DFT results

Q: What does PBEsol ΔSCF on r²SCAN+rVV10 geometries give for an S atom (bonded to 4 Mo of the surface) of reacted H2S (split into S (on Mo) and 2 × H (on Mo)) on bare Mo(110) (coverage 0.89 per nm²) (remark: other products may be lower)?
A: The S 2p3/2 core-level binding energy relative to EF (calibrated against one experimental peak) is 161.81 eV.

Task: estimate the r²SCAN ΔSCF on r²SCAN+rVV10 geometries result for an S atom (in F3S; bonded to 3 F, and to Ru of the surface) of reacted SF6 (split into F3S (on Ru), 2 × F (on Al and Ru) and F (on Al)) on bare RuAl(110) (coverage 1.00 per nm²) (remark: its lab check passed, but had no case like this; other products may be lower).
Answer: S 2p3/2 core-level binding energy relative to EF (calibrated against one experimental peak) 167.06 eV

Task: estimate the PBEsol ΔSCF on r²SCAN+rVV10 geometries result for an S atom (bonded to H and C, and to Si of the surface) of intact adsorbed EtSH on dried amorphous SiO2, with strained, exposed Si and 1.4 free OH per nm² (coverage 0.69 per nm²) (remark: its lab check passed, but had no case like this; one small patch, and a learned potential made the glass; the surface is metastable, as it has a lower form; at best metastable, as a reacted form is lower).
Answer: EB(S 2p3/2) (adsorbate-free surface E_vac = 0, calibrated to one experimental line) 170.84 eV

Task: estimate the r²SCAN ΔSCF on r²SCAN+rVV10 geometries result for an S atom (bonded to 2 H, and to Ir of the surface) of intact adsorbed H2S on Ir(111)-(2×2)-O (θ = 1/4, fcc sites) (surface concentration Γ = 0.98 nm⁻²).
Answer: S 2p3/2 core-level binding energy relative to EF (calibrated against one experimental peak) 163.82 eV

Q: What does RPBE ΔSCF on r²SCAN+rVV10 geometries give for an S atom (in CH3O2S; bonded to 2 O and C, and to Ru of the surface) of reacted MeSO3H (split into CH3O2S (on Ru) and OH (on Ru)) on clean Ru(0001) surface (surface concentration Γ = 0.99 nm⁻²) (remark: its lab check passed, but had no case like this; other products may be lower)?
A: The S 2p3/2 core-level binding energy relative to EF (calibrated against one experimental peak) is 166.14 eV.

Q: What does PBEsol ΔSCF on r²SCAN+rVV10 geometries give for an S atom (bonded to H and C, and to Hf of the surface; donating an H bond to O) of intact adsorbed EtSH on pristine (-111) facet of m-HfO2 (surface concentration Γ = 0.76 nm⁻²) (remark: its lab check passed, but had no case like this; at best metastable, as a reacted form is lower)?
A: The EB(S 2p3/2) (adsorbate-free surface E_vac = 0, calibrated to one experimental line) is 168.39 eV.

Q: What does HSE06 ΔSCF on r²SCAN+rVV10 geometries give for a surface S atom (bonded to 3 Zn, and to Hf of the adsorbate; 1.7 Å below the adsorbate-free surface's top heavy atom) beside the adsorbed product of the step S-H* + HfCl4 → S-HfCl3* + HCl on zinc-blende ZnS(110), with one H2S for each top Zn, a third of them split into SH and H (surface concentration Γ = 0.82 nm⁻²) (remark: its lab check passed, but had no case like this; the surface is metastable, as it has a lower form; the product may have lower forms)?
A: The EB(S 2p3/2) (adsorbate-free surface E_vac = 0, calibrated to one experimental line) is 166.56 eV and the S 2p3/2 CLS relative to the substrate component is 0.19 eV.

Task: estimate the HSE06 ΔSCF on r²SCAN+rVV10 geometries result for an S atom (in OS; bonded to O, and to Si of the surface) of reacted SOCl2 (split into OS (on Si) and 2 × Cl (on Si)) on pristine p(2×2)-reconstructed Si(100) with buckled dimers (surface concentration Γ = 0.85 nm⁻²) (remark: its lab check passed, but had no case like this; other products may be lower; less sure, as electrons probably drifted into a level that the hole pulls down).
Answer: EB(S 2p3/2) (adsorbate-free surface E_vac = 0, calibrated to one experimental line) 167.83 eV

Q: What does r²SCAN ΔSCF on r²SCAN+rVV10 geometries give for an S atom (bonded to O and Al of the surface; accepting an H bond from O) of reacted atomic S (turned into HOS (with OH from the slab, on Al)) on OH-terminated amorphous Al2O3 (7.2 OH nm⁻²) (surface concentration Γ = 0.90 nm⁻²) (remark: its lab check passed, but had no case like this; one small patch, and a learned potential made the glass; the surface is metastable, as it has a lower form; other products may be lower; less sure, as electrons probably drifted into a level that the hole pulls down)?
A: The EB(S 2p3/2) (adsorbate-free surface E_vac = 0, calibrated to one experimental line) is 168.38 eV.

Q: What does PBEsol ΔSCF on r²SCAN+rVV10 geometries give for an S atom (bonded to H and C, and to Cu of the surface) of intact adsorbed EtSH on bare Cu(111) (coverage 1.14 per nm²) (remark: its lab check passed, but had no case like this)?
A: The S 2p3/2 core-level binding energy relative to EF (calibrated against one experimental peak) is 163.54 eV.